Computed values

Task: estimate the r2SCAN+rVV10 result for an unsupported 8-cation-layer (101) slab cleaved from ferroelectric o-Hf₀.₅Zr₀.₅O₂ (Pca21) (polar axis c, Hf and Zr in alternate planes, 1×2 cell, with 3 × (OH⁻ added on the positive face and H⁺ added on the negative face) per 74 Å² cell) (remark: not checked against measurements).
Answer: layer-averaged cation Bader charge (cation layer 7, numbered from the positive face of the polarisation) 2.66 e and layer-averaged cation Bader charge (cation layer 8, numbered from the positive face of the polarisation) 2.60 e

Task: estimate the r2SCAN+rVV10 result for a free-standing (011) film of 8 cation layers cut from polar orthorhombic (Pca21) ZrO2 (polar axis c, with 3 × (O replaced by 2 F) on each face per 38 Å² cell) (remark: not checked against measurements).
Answer: layer-averaged cation Bader charge (cation layer 7, numbered from the positive face of the polarisation) 2.71 e and layer-averaged cation Bader charge (cation layer 8, numbered from the positive face of the polarisation) 2.76 e

Task: estimate the r2SCAN+rVV10 result for an unsupported 8-cation-layer (001) slab cleaved from ferroelectric o-HfO₂ (Pca21) (polar axis c, with 2 H2O taken up on each face per 26 Å² cell, faces named by its polarization as cut) (remark: not checked against measurements; the film left that phase as it relaxed, and what it became depends on the search).
Answer: layer-averaged cation Bader charge (cation layer 7, numbered from the positive face of the polarisation) 2.65 e and layer-averaged cation Bader charge (cation layer 8, numbered from the positive face of the polarisation) 2.67 e